Simulation summary

ordered Hf0.75Zr0.25O2 (space group #1), neutral Hf-site vacancy (site 1 of 3), vs. pure elements, 24 atoms/cell; MACE-MPA-0 (machine-learned potential); formation energy 15.9 eV
ScAl3C3 (space group #194), neutral C-site vacancy (3-fold site), vs. pure elements, 56 atoms/cell; r2SCAN (remark: doubtful); formation energy 2.2 eV
NaCu2 (space group #227), neutral Na-site vacancy, Cu-rich limit, 48-atom supercell; r2SCAN (remark: doubtful); formation energy 1.4 eV
alpha-cristobalite SiO2 (space group P41212), neutral O vacancy, 24-atom cell, O-rich; PBE+D3(BJ) (remark: doubtful: it includes the strain energy of another functional's geometry); formation energy 5.0 eV
WSiC2 (space group #156), neutral Cu in an interstitial position, vs. pure elements, 36 atoms/cell; PBEsol; formation energy 3.6 eV
ordered Ge0.625Si0.375 (space group #156), neutral Si-site vacancy (site 2 of 3), Si-rich limit, 32-atom supercell; rev-vdW-DF2 (remark: doubtful: it includes the strain energy of another functional's geometry); formation energy 1.9 eV
CuAl7 (space group #47), neutral B in an interstitial position, Al-rich limit, 32-atom supercell; PET-MAD-S 1.6 (machine-learned potential); formation energy 1.3 eV
copper monoxide (space group #131), neutral Cu-site vacancy, O-rich limit, 32-atom supercell; PBEsol; formation energy 0.3 eV
Bi2SbTe3 (space group #156), neutral Sb-site vacancy (6-fold site), vs. pure elements, 36 atoms/cell; PBE+D3 (remark: doubtful: it includes the strain energy of another functional's geometry); formation energy 1.6 eV
ordered Ge0.25Si0.75 (space group #156), neutral Si on the Ge site (site 3 of 3), Si-rich limit, 48-atom supercell; LDA (remark: doubtful: it includes the strain energy of another functional's geometry); formation energy 0.1 eV
ordered NaTa0.5Nb0.5O3 (space group #146), neutral Ta self-interstitial, vs. pure elements, 40 atoms/cell; r2SCAN; formation energy 3.1 eV
Ir7Pt (space group Cmmm), neutral Pt vacancy, 32-atom cell, Ir-rich; LDA (remark: doubtful: it includes the strain energy of another functional's geometry); formation energy 3.3 eV
Ga2AsSb (space group P3m1), neutral As interstitial, 36-atom cell, from the pure elements; LDA (remark: doubtful: it includes the strain energy of another functional's geometry); formation energy 2.0 eV
TiMo3CN3 (space group P3m1), neutral N vacancy (site 2 of 3), 32-atom cell, from the pure elements; PBE (remark: doubtful: it includes the strain energy of another functional's geometry); formation energy 2.9 eV
ordered Mo0.5W0.5S1.5Se0.5 (space group #156), neutral Se on the Mo site (next to 6 S), vs. pure elements, 36 atoms/cell; vdW-DF-cx (remark: doubtful: it includes the strain energy of another functional's geometry); formation energy 6.3 eV
Ag3Cd (space group #194), neutral Cd-site vacancy, Ag-rich limit, 24-atom supercell; r2SCAN+D3(BJ) (remark: doubtful: it includes the strain energy of another functional's geometry); formation energy 1.1 eV